Computed values

monoclinic ZrGe3Si2N8 [No. 6] by PET-MAD-S 1.6 (machine-learned potential) => formation energy -0.7 eV per atom
tetragonal GeSn5N8 [No. 82] by PET-MAD-S 1.6 (machine-learned potential) => formation energy 0.2 eV per atom
cubic La2CuVS6 [No. 225] by SevenNet-0 (machine-learned potential) => formation energy -1.2 eV per atom
monoclinic Y2Sc2AlN5 [No. 12] by PET-OMAD-S (machine-learned potential) => formation energy -1.7 eV per atom
hexagonal ZrTiS4 [No. 187] by rev-vdW-DF2 => formation energy -1.4 eV per atom
TaNbMoP3 [R3] by GGA-PBE (remark: doubtful: it includes the strain energy of another functional's geometry) => formation energy -0.9 eV per atom
trigonal BiNbC2 [No. 156] by PBE+D3(BJ) => formation energy 0.7 eV per atom
w-aluminium nitride by revPBE+D3(BJ) (remark: doubtful: it includes the strain energy of another functional's geometry) => formation energy -1.5 eV per atom; vs lab value: formation enthalpy = -318 kJ/mol (hexagonal, 298.15 K)
orthorhombic Rb2Co6O7 [No. 58] by PBE+U => formation energy -1.3 eV per atom
monoclinic VSnTe4 [No. 10] by DFT-LDA (remark: doubtful: it includes the strain energy of another functional's geometry) => formation energy -0.2 eV per atom
monoclinic SnGeSi4O12 [No. 5] by MACE-MPA-0+D3(BJ) (machine-learned potential) => formation energy -2.6 eV per atom
MgLaInO4 [I4mm] by SevenNet-0 (machine-learned potential) => formation energy -2.3 eV per atom
monoclinic Pb4SeSTe2 [No. 10] by GGA-PBEsol => formation energy -0.4 eV per atom
tetragonal NdCuMnSn2 [No. 129] by GGA-PBE => formation energy -0.3 eV per atom
infinite-layer SrFeO2 by GGA-PBEsol (remark: doubtful: it includes the strain energy of another functional's geometry) => formation energy -2.0 eV per atom
Mn6GaPdN2 [Fm-3m] by DFT-LDA => formation energy -0.4 eV per atom
monoclinic TaNb2P3 [No. 8] by PET-MAD-S 1.6 (machine-learned potential) => formation energy -1.1 eV per atom
trigonal In2GaAlAs4 [No. 156] by DFT-LDA (remark: doubtful: it includes the strain energy of another functional's geometry) => formation energy -0.3 eV per atom
CsK2 [P63/mmc] by GGA-PBE (remark: doubtful: it includes the strain energy of another functional's geometry) => formation energy 0.0 eV per atom
trigonal In2Ga3AlN6 [No. 156] by r2SCAN+rVV10 => formation energy -0.6 eV per atom
orthorhombic PtNiGeSi [No. 26] by MACE-MPA-0 (machine-learned potential) => formation energy -0.5 eV per atom
In7P5As2 [Imm2], Imm2 order with 43% unlike pairs by PET-OMat-S (machine-learned potential) => formation energy -0.2 eV per atom
NiPd [R-3m] by GGA-PBE => formation energy 0.1 eV per atom
rhombohedral Cs2Co3SnF12 [No. 166] by PBE+U => formation energy -2.7 eV per atom